DFT results

| Crystal | Symmetry | Method | Onset of direct absorption at 1 per μm [eV] | Calculated onset above band gap [eV] | Onset of direct absorption at 10 per μm [eV] | Direct absorption at 589 nm [per μm] | Efficiency of an ideal solar cell 0.5 μm thick by direct absorption [%] |
|---|---|---|---|---|---|---|---|
| CaAg$_2$CoF$_6$ | P2$_1$/c, monoclinic | r2SCAN+U shifted to the HSE06 gap | 4.28 | 1.12 | 6.43 | 0.00 | 0.1 |
| AgMnPO4 | P-1 | r2SCAN+U shifted to the HSE06 gap | 4.14 | 0.85 | 6.05 | 0.00 | 0.2 |
| SrPb$_2$MnBr$_8$ | P2/m, monoclinic | r2SCAN+U+rVV10 shifted to the HSE06 gap | 4.05 | 0.18 | 4.42 | 0.00 | 0.0 |
| FrMnF4·2H2O | C2/c | r2SCAN+U shifted to the HSE06 gap | 4.20 | 0.07 | 6.71 | 0.00 | 0.0 |